First-principles data

## ordered Hf0.5Zr0.5O2 (space group #88)
PBEsol results
remark: doubtful
average bond length from Zr to its 4 closest atoms: 2.078 angstrom

## Zr3GeSi2N8 (space group #6)
PBEsol results
average bond length from Zr to its 4 closest atoms: 2.051 angstrom

## ZrSi2N4 (space group #11)
PBEsol results
average bond length from Zr to its 4 closest atoms: 2.054 angstrom

## ZrPbSi3Ge5 (space group #44)
PBEsol results
average bond length from Zr to its 4 closest atoms: 2.656 angstrom

## ZrSnSi2O8 (space group #1)
PBE results
average bond length from Zr to its 4 closest atoms: 1.965 angstrom

## ordered Zr0.5Ti0.5SiN2O (space group #1)
PBEsol results
average bond length from Zr to its 4 closest atoms: 2.063 angstrom

## ordered Zr0.5Ti0.5SiO4 (space group #1)
PBEsol results
average bond length from Zr to its 4 closest atoms: 1.945 angstrom

## HfZrTiNi3Sn3 (space group #8)
PBE results
average bond length from Zr to its 4 closest atoms: 2.652 angstrom
average bond length from Ti to its 4 closest atoms: 2.602 angstrom